* polar orthorhombic ZrO2 (space group Pca2_1) with 3.12% of the cations replaced by Ba and 3.12% by W, fully relaxed, one Zr30BaWO64 special quasirandom structure (SQS), single-domain, x_1 along the long axis and x_3 along P, with P referenced to fluorite: LDA (remark: not checked against measurements) d33,f piezo coefficient of a clamped thin film (c-axis direction) -6.44 pm/V